Simulation summary

| crystal | symmetry | case | theory | calculated electronic band gap [eV] | measured |
|---|---|---|---|---|---|
| As4Se3SBr4 | Cm | - | TASK | 1.78 | - |
| KGdTe₂ | R3̄m | +1.6% uniaxial strain along [0001] | r2SCAN0 | 2.48 | - |
| HfCrN | P4/nmm | - | DFT-HSE06 | 0.00 | - |
| LiCuGa2SeS3 | Cm | - | DFT-r2SCAN | 1.37 | - |
| paramontroseite VO₂ | Pnma | -1% biaxial strain in the (001) plane | DFT (LDA) | 0.00 | unstrained VO2 (P21/c): band gap 0.7 eV (300 K) |
| Sn₅SSe₂Te₂ | R3m | on the lattice of Ge5SSe2Te2 | DFT-HSE06 | 0.00 | - |
| MoGeSi | C2/m | - | DFT-HSE06 | 0.00 | - |
| In3Te4 | R-3m | -0.5% biaxial strain in the (0001) plane | HSE06+D3(BJ) | 0.00 | - |